When one impact of a neutral 25 eV He atom on bare Mo(110) (incident along the normal, aimed at a point 0.1 Å from the highest Mo atom, on a line that passes 0.10 Å from Mo at the top and 1.47 Å from Mo 2.1 Å below the top, slab at 0 K) is calculated with r2SCAN molecular dynamics (remark: one trajectory, not a mean), the max. He depth relative to the highest host atom (positive below, negative above) is -0.94 Å, the minimum over time of the distance from the projectile to the nearest Mo atom is 0.96 Å and the maximum E_recoil over all Mo atoms of the slab is 3.53 eV.